According to SG4, ordered LuSc3Sb0.5As3.5 (Imm2, No. 44) ([010] axis strained uniaxially by -1%) has an atomic volume of 20.8 Å³/atom.
At the r2SCAN meta-GGA level, MgLa2ZrO6 (R-3, No. 148) (+0.5% equibiaxial strain in (0001)) shows a m_h* (harmonic average over directions) of 1.147 m0, a median photon energy hν for optical transitions of 8.791 eV, a ΔE vs. the undeformed cell of 0.627 meV/atom and an avg. in-plane stress (+ = tension) of 1.752 GPa.
At the HSE06 hybrid DFT level, YCuS2 (C2/m) shows a θ_D^el of 331.2 K and a m_h* (harmonic average over directions) of 0.630 m0.
According to r²SCAN+rVV10, SrRu2Ga5 (Immm) (+1.5% shear strain between [010] and [100]) has a mean density of states in a window of roughly ±0.2 eV centred on E_F of 0.502 states/eV per atom.